First-principles data

r²SCAN predicts that Na4MnGe2Se6 (C2) has a hole effective mass at 7° from the normal to the ab plane of 4.5 m₀, an effective hole mass parallel to b of 5.2 m₀ and a m* of holes at 7° from the a-axis of 10 m₀.
r²SCAN predicts that Sc5In3 (P63/mcm) has an enthalpy of formation of -0.46 eV atom⁻¹.
r2SCAN+rVV10 predicts that orthorhombic K2HgSnTe2Se2 (Fmm2, #42) has a cell volume per atom of 31.2 Å3/atom.
r2SCAN+rVV10 predicts that monoclinic C10H14ClN3O2 (Cc, #9) has a mean atoms-in-molecules (AIM) charge on C of 0.30 e, a mean atoms-in-molecules (AIM) charge on H of 0.31 e, a mean atoms-in-molecules (AIM) charge on O of -1.26 e, a mean atoms-in-molecules (AIM) charge on N of -1.36 e and a mean atoms-in-molecules (AIM) charge on Cl of -0.77 e.